We ran r²SCAN on CeSrGe2O7 (C2, #5) and found that its mean atomic volume is 15.2 Å³/atom.
We ran r²SCAN on Rh3ScNa4O8 (R-3m, #166) and found that its mean atomic volume is 10.9 Å³/atom.
When Ti2Mn6Ca7SrO23 (P1, #1) is calculated with r2SCAN+U, the mean atomic volume is 11.1 Å³/atom.
We ran r²SCAN on CaAmV2O8 (I-4m2) and found that its mean atomic volume is 13.5 Å³/atom.